DFT results

Within HISS, O vacancy decorated with 2 H atoms near the amorphous ZrO2/amorphous SiO2 interface (0.3 Å deep in a-ZrO2, measured from interface 1) (remark: one site in one model; a metastable level in HSE06; the glass itself may hold the carrier; the same calculation in HSE06 missed its lab check) is found to have a defect level (+2/+1) above EV of a-ZrO2 of 5.12 eV, a defect level (0/-1) above EV of a-ZrO2 of 5.27 eV and a defect level (-1/-2) above EV of a-ZrO2 of 5.05 eV.

O_i near the a-ZrO2/a-Al2O3 interface (on the a-ZrO2 side, 3.2 Å from interface 2, bonds: 2 O at charge +2, 3 Zr at charge -2) was studied in r²SCAN (remark: one site in one model; the glass itself may hold the carrier; its depth differs with its charge; the same calculation in HSE06 missed its lab check), where its defect level (+2/+1) above EV of a-ZrO2 equals 0.30 eV.